- surface reaction CH3CH2CH2CH2_ads → CH3CH2CHCH2_ads + H_ads on single-crystal Ir(100): harmonic transition-state theory on rev-vdW-DF2 (remark: this method missed its lab check on barriers) log10 of the forward rate constant in s⁻¹ (200 °C) 11.0, log10 of the forward rate constant in s⁻¹ (300 °C) 11.4, log10 of the forward rate constant in s⁻¹ (400 °C) 11.6, log10 of the backward rate constant in s⁻¹ (300 °C, per site at unit coverages) 5.4